Calculated properties

r2SCAN gives a Ga atom (bonded to 4 O; 2.86 Å from the defect) at an O vacancy with one H 3.9 Å away (charge +1; as H on metal; the missing O was bonded to 3 Ga; the metals nearest to the vacant site are Ga at 1.8 Å, Ga at 2.1 Å, Ga at 2.4 Å, Ga at 2.9 Å and Ga at 3.2 Å) in amorphous Ga-Zn mixed oxide with a molar Ga-to-Zn ratio of 5:1 (remark: not checked against measurements; a learned potential made the glass; without the cell's charged background, about 0.2 eV higher per unit of positive charge; with the core hole its sign may differ) an initial-state Ga 1s binding-energy shift (relative to its element's mean in the defect-free film) of 0.52 eV and an initial-state Ga 1s binding-energy shift (relative to the same atom without the defect) of 0.34 eV.
r2SCAN gives a Ga atom (bonded to 4 O; 2.96 Å from the defect) at interstitial H (charge -1; as H on metal; nearest metals In at 1.8 Å, Ga at 2.9 Å, Ga at 3.0 Å, Ga at 3.2 Å and Ga at 3.3 Å) in amorphous In-Ga mixed oxide with a molar In-to-Ga ratio of 1:1 (remark: not checked against measurements; a learned potential made the glass; usually not the lowest form at this charge; without the cell's charged background, about 0.2 eV higher per unit of positive charge; with the core hole its sign may differ) an initial-state Ga 1s binding-energy shift (relative to its element's mean in the defect-free film) of 0.07 eV and an initial-state Ga 1s binding-energy shift (relative to the same atom without the defect) of -0.01 eV.
r2SCAN predicts that a Ga atom (neighbours O at 1.84, 1.86 and 1.89 Å; H at 1.53 Å; nearest metal Zn at 2.85 Å; 1.53 Å from the defect) at an O vacancy with one H 3.9 Å away (charge -1; as H on metal; the missing O was bonded to 2 In and 1 Ga; the metals nearest to the vacant site are In at 1.6 Å, In at 2.0 Å, In at 2.9 Å, In at 3.5 Å and Ga at 3.5 Å) in low-density a-InGaZnO4 (ρ = 5.24 g/cm³) (remark: not checked against measurements; a learned potential made the glass; metals trap two of the electrons, and in HSE06 such forms are almost never as stable as charge +1; without the cell's charged background, about 0.2 eV higher per unit of positive charge; with the core hole its sign may differ) has an initial-state Ga 1s binding-energy shift (relative to its element's mean in the defect-free film) of 0.46 eV and an initial-state Ga 1s binding-energy shift (relative to the same atom without the defect) of -0.12 eV.
r2SCAN predicts that a Ga atom (with a share of the trapped electrons; neighbours O at 1.86, 1.90 and 1.95 Å; nearest metal Zn at 2.40 Å; 4.0 Å from the defect) at interstitial H (charge -1; as a hydroxyl; nearest metals Zn at 2.4 Å, Ga at 2.4 Å, Zn at 2.4 Å, Zn at 2.6 Å and Ga at 3.2 Å) in amorphous Ga-Zn oxide (Ga:Zn = 1:1) (remark: not checked against measurements; a learned potential made the glass; metals trap two of the electrons; includes a lasting rearrangement of the glass; without the cell's charged background, about 0.2 eV higher per unit of positive charge; with the core hole its sign may differ) has an initial-state Ga 1s binding-energy shift (relative to its element's mean in the defect-free film) of -0.21 eV and an initial-state Ga 1s binding-energy shift (relative to the same atom without the defect) of -0.64 eV.
r2SCAN predicts that a Ga atom (bonded to 4 O; 2.84 Å from the defect) at interstitial H (charge -1; as H on metal; nearest metals Ga at 1.5 Å, Ga at 1.9 Å, Ga at 2.8 Å, In at 3.0 Å and Ga at 3.1 Å) in amorphous In-Ga mixed oxide with a molar In-to-Ga ratio of 1:2 (remark: not checked against measurements; a learned potential made the glass; usually not the lowest form at this charge; without the cell's charged background, about 0.2 eV higher per unit of positive charge; with the core hole its sign may differ) has an initial-state Ga 1s binding-energy shift (relative to its element's mean in the defect-free film) of -0.06 eV and an initial-state Ga 1s binding-energy shift (relative to the same atom without the defect) of 0.10 eV.
r2SCAN gives a Ga atom (bonded to 5 O; to 4 O without the defect; 3.39 Å from the defect) at an O vacancy (charge +2; the missing O was bonded to 2 Ga and 1 Zn; nearest metals Ga at 2.3 Å, Ga at 2.5 Å, Ga at 2.6 Å, Zn at 3.1 Å and Ga at 3.4 Å) in amorphous Ga-Zn oxide (Ga:Zn = 2:1) (remark: not checked against measurements; a learned potential made the glass; without the cell's charged background, about 0.2 eV higher per unit of positive charge; with the core hole its sign may differ) an initial-state Ga 1s binding-energy shift (relative to its element's mean in the defect-free film) of 0.16 eV and an initial-state Ga 1s binding-energy shift (relative to the same atom without the defect) of 0.03 eV.
r2SCAN gives a Ga atom (bonded to 4 O; 3.05 Å from the defect) at interstitial H (charge -1; as H on metal; nearest metals In at 1.8 Å, Ga at 2.0 Å, Zn at 2.0 Å, Ga at 2.8 Å and Ga at 3.1 Å) in amorphous In-Ga-Zn oxide (In:Ga:Zn = 3:2:1) (remark: not checked against measurements; a learned potential made the glass; usually not the lowest form at this charge; without the cell's charged background, about 0.2 eV higher per unit of positive charge; with the core hole its sign may differ) an initial-state Ga 1s binding-energy shift (relative to its element's mean in the defect-free film) of 0.45 eV and an initial-state Ga 1s binding-energy shift (relative to the same atom without the defect) of -0.03 eV.
r2SCAN predicts that a Ga atom (bonded to 5 O; to 4 O without the defect; 3.11 Å from the defect) at an O vacancy (charge +2; the missing O was bonded to 4 Ga; nearest metals Ga at 2.0 Å, Ga at 2.1 Å, Ga at 2.5 Å, Ga at 2.7 Å and Ga at 3.1 Å) in amorphous-phase Ga2O3 (remark: not checked against measurements; a learned potential made the glass; without the cell's charged background, about 0.2 eV higher per unit of positive charge; with the core hole its sign may differ) has an initial-state Ga 1s binding-energy shift (relative to its element's mean in the defect-free film) of -0.30 eV and an initial-state Ga 1s binding-energy shift (relative to the same atom without the defect) of -0.26 eV.